Computed values

amorphous HfO2 with 6.7 OH per nm², then modified (OH replaced by Br: 3.3 per nm²), recoil ejection of Br from the surface, kick along the outward normal to the Br atom, which has 2 Br-Hf bonds to the surface and lies 2.00 Å below the highest atom, 1.19 nm² cell at 0 K, one trajectory after a recoil of 6.526 eV by r²SCAN molecular dynamics (remark: a learned potential made the glass) -> instantaneous restoring force experienced by Br at time 13.3 fs 2.02 eV/Å, instantaneous restoring force experienced by Br at time 26.8 fs 2.01 eV/Å, instantaneous restoring force experienced by Br at time 43.3 fs 1.64 eV/Å, instantaneous restoring force experienced by Br at time 59.8 fs 1.29 eV/Å, instantaneous restoring force experienced by Br at time 79.3 fs 0.96 eV/Å, instantaneous restoring force experienced by Br at time 100.3 fs 0.72 eV/Å